Calculated properties

VMoNi$_8$ [P4/m], -0.8% [100] uniaxial strain | r2SCAN meta-GGA | lattice constant c 3.499 Å | density 9.277 g/cm³ | mean distance to the nearest neighbour 2.473 Å | shortest distance from Ni to its first shell of neighbours 2.462 Å | longest distance from Ni to its first shell of neighbours 2.547 Å | mean transverse strain 0.307 %